First-principles data

Ba2NiPtO6 (Fm-3m)
functional: r²SCAN+U
unscreened plasma energy of free electrons: 1.43 eV
lowest plasmon: 0.61 eV
width of clear window above plasmon: 0.04 eV
sunlight absorbed by an opaque piece: 75 %
daylight through a 10 nm film: 87 %
mean interband ε2 from 800 to 2500 nm: 6.0

Hf3TeBr7 (Cm)
functional: r²SCAN+rVV10
mean Bader charge (Hf): 1.77 e
mean Bader charge (Te): -0.83 e
mean Bader charge (Br): -0.64 e